First-principles data

Q: What does r2SCAN give for V6N7 (P-6m2)?
A: The shear elastic modulus is 239 GPa and the Young's modulus E is 582 GPa.